Calculated properties

| crystal | space group | functional | result |
|---|---|---|---|
| Ga5N2P2As | Imm2 | MACE-MPA-0 (machine-learned potential) | shear modulus (Hill average) 40.67 GPa; Young's modulus (Hill average) 105.7 GPa; Poisson's ratio (Hill average) 0.300; Vickers hardness (empirical estimate) 6.141 GPa; longitudinal speed of sound in a polycrystal 5.376 km/s; transverse speed of sound in a polycrystal 2.874 km/s |
| CrRuV4 | P4/mmm | MACE-MPA-0 (machine-learned potential) | shear modulus (Hill average) 95.16 GPa; Young's modulus (Hill average) 251.4 GPa; elastic constant C11 400.1 GPa; elastic constant C12 141.9 GPa; elastic constant C13 159.5 GPa; elastic constant C33 386.1 GPa |